Calculated properties

compound & symmetry & case & functional & remark & result \\
\hline
rhombohedral C3S & No. 160 & n-type conduction & HSE06 + SOC & - & S at carrier concentration 1e+18 cm⁻³ and T = 300 K -404 uV/K; S at carrier concentration 1e+19 cm⁻³ and T = 300 K -213 uV/K; S at carrier concentration 1e+20 cm⁻³ and T = 300 K -70 uV/K \\
TlNbOBr4 & No. 5 & - & r2SCAN and r2SCAN+rVV10 & - & electronic part of the relative permittivity (ε_el) 5.22; ionic dielectric constant 8.59; real part of the refractive index 2.28; birefringence 0.344; below-gap reflectance 0.153; electronic contribution to the polarizability 26.4 Å³ per formula unit \\
SrTiSi3O9 & No. 188 & - & DFT (r2SCAN) & signs depend on the cell's orientation & SHG coefficient d22 0.81 pm/V \\
ZnBeTe2 & Cm & at 600 K & r2SCAN+rVV10 & - & cubic force at classical thermal amplitudes (% of harmonic) 28; Γ_4ph as a percentage of Γ_total for heat-carrying phonons 19; percentage of κ_lat carried by phonon coherences 1 \\